Computed values

According to harmonic transition-state theory on r²SCAN+rVV10//rev-vdW-DF2, the Langmuir–Hinshelwood step H* + Ti(CH3)2* → Ti(CH3)* + CH4* over silicon-terminated C49-TiSi2(021) (a < c < b cell) (remark: the same calculation in rev-vdW-DF2 missed its lab check on barriers; the barrier may be far too high, as the path may not begin at the reactant's lowest pose; the path may not begin at the reactant's pose) has a log10 of the backward rate constant in s⁻¹ (300 °C, per site at unit coverages) of 1.3.

According to r²SCAN ΔSCF on r²SCAN+rVV10 geometries, a surface Al atom (bonded to 5 O, and to O of the adsorbate; 2.1 Å below the adsorbate-free surface's top heavy atom) beside intact adsorbed CoCp(CO)2 on a-Al2O3 functionalized with OH at 7.2 groups/nm² (adsorbed at an areal density of 0.90/nm²) (remark: its lab check passed, but had no case like this; one small patch, and a learned potential made the glass; the surface is metastable, as it has a lower form) has a core-level Al 2p3/2 binding-energy shift (relative to the substrate's own line) of 0.81 eV, an initial-state part of the Al 2p3/2 shift (relative to the substrate's own line) of 0.72 eV and a final-state (screening) part of the Al 2p3/2 shift (relative to the substrate's own line) of 0.09 eV.

According to HSE06 on r²SCAN geometries, an O atom (neighbours In at 2.03 Å (which has 4 O), In at 2.07 Å (5 O), In at 2.18 Å (6 O); 3.32 Å from the defect) at an O vacancy (charge +1; the missing O was bonded to 2 In and 2 Zn; nearest metals In at 1.9 Å, In at 2.2 Å, Zn at 2.4 Å, Zn at 3.1 Å and Zn at 3.6 Å) in low-density non-crystalline InGaZnO4 (mass density 5.53 g/cm³) (remark: not checked against measurements; a learned potential made the glass; this form is never the stable one in HSE06) has an isotropic ¹⁷O hyperfine coupling of -17.6 MHz, a principal ¹⁷O hyperfine value (smallest in size) of -7.8 MHz, a principal ¹⁷O hyperfine value (middle in size) of -8.4 MHz and a principal ¹⁷O hyperfine value (largest in size) of -36.5 MHz.

According to GGA-PBEsol, TiO2:Al (rutile, 2 Al_Ti + 1 V_O in 16 f.u.) (lowest-energy config. found, (110) film strained to match RuO2, s.g. Cm, ideal rutile axes a ≤ b) (remark: the same calculation in r2SCAN+rVV10 missed its lab check; the rutile cell can't hold a distortion that may lower it; for one orientation of the dopants; the cell is polar, so this may be a frozen ferroelectric's response; r2SCAN+rVV10 missed a lab check of how strain shifts anatase's soft mode; undoped rutile TiO2 comes out much too soft) has a soft-mode frequency along a of 99 cm-1, a soft-mode frequency along b of 99 cm-1, a soft-mode frequency along c of 94 cm-1, a soft-mode share of the ionic permittivity along a of 0.11, a soft-mode share of the ionic permittivity along b of 0.11 and a soft-mode share of the ionic permittivity along c of 0.19.

At the optB88-vdW//rev-vdW-DF2 level, Ru(CO)5 adsorbed on Ru/Si-terminated CsCl-type RuSi(110) (remark: the same calculation in rev-vdW-DF2 missed its lab check) shows an adsorption energy (negative if bound) of -2.01 eV and a formation energy (against Ru(s), CH4(g), H2O(g) and H2(g)) of 7.82 eV.

According to ωB97M-V//ωB97X-D3(BJ), the gas-phase ion-pair formation e⁻ + HNsBu2 → CH3CH2CH(CH3)NHC(CH3)CH2CH3⁺ + H⁻ + e⁻ (parent molecule: di-sec-butylamine) (remark: not checked against measurements) has a thermochemical threshold energy at 0 K of 7.65 eV.

According to r²SCAN+rVV10, polar orthorhombic (Pca21) ZrO2 with Sb on 18.8% of the cation sites and compensating vacancies on 4.69% of the O sites (stress-free, one quasi-random Zr26Sb6O61 cell) has a density of 6.042 g/cm³ and an effective polar phonon frequency of 289 cm-1.

At the HSE level, a Si vacancy with added H near the interface of SiO2 on Si(001) (model 3) (Si side of interface 1, d = 3.4 Å) (remark: one site in one model; shallow levels aren't counted; includes a wider rearrangement of the stack) shows a stable charge with the Fermi level at the VBM of Si of 1 e and a stable charge with the Fermi level at the CBM of Si of -1 e.

At the PBEsol (partly with r²SCAN force constants) + T-matrix and Boltzmann transport level, an interstitial Si atom (Si_i) in zinc-blende BP (space group F-43m, no. 216) (charge state 0, defect concentration 1×10²⁰ cm⁻³, T = 300 K, within the RTA) (remark: the same calculation in r2SCAN missed its lab check; from a small supercell, whose images affect the defect strongly) shows a phonon frequency (below which 50% of the heat is carried) of 2.8 THz and a phonon mean free path (below which 50% of the heat is carried) of 990 nm.

At the HSE06 on r²SCAN geometries level, an O atom (bonded to 3 In and 1 Zn at 1.97 to 2.50 Å) in non-crystalline In-Zn oxide of metal composition In:Zn = 1:1 (quenched sample no. 1, free of defects) (remark: such values missed their lab check; a learned potential made the glass) shows a quadrupole coupling C_Q of ¹⁷O of -2.65 MHz.

According to r²SCAN+rVV10//rev-vdW-DF2, CH2C(CH2)N* → CH2CN* + CH2* on Ni/Si-terminated NiSi(111) with 13.0 Si/nm² preadsorbed (1.16 nm² surface supercell) (remark: not checked against measurements) has a reaction energy (each species adsorbed separately) of 0.09 eV.

At the r²SCAN + a Boltzmann size-effect model level, CsCl-type ScPd ((111)-oriented single crystal, current in the (111) plane at 90° to [10-1], completely diffuse boundary scattering at the surfaces) (remark: not checked against measurements; its bulk resistivity comes from a calculation that missed its lab check) shows a square-wire resistivity at 295 K (5 nm wide) of 27.5 μΩ cm, a square-wire resistivity at 295 K (10 nm wide) of 18.4 μΩ cm and a square-wire resistivity at 295 K (20 nm wide) of 14.1 μΩ cm.